## monoclinic ZrO2 (space group P21/c), interstitial H next to interstitial H, charge -1, spin 1/2, about C1 symmetry, nucleus: Zr with 7 O at 2.08 to 2.26 Å, 3.24 Å from the atom with the most spin
PBEsol on HSE06 geometries results
remark: hardly checked against measurements for such a metal; this charge is never the stable one; much of the isotropic part may be the PAW potential's error; the isotropic part is numerically unsure by about 3 MHz; the orbital term is left out, and may be large; the isotropic part lacks core polarization
⁹¹Zr Fermi contact term A_iso: 18.4 MHz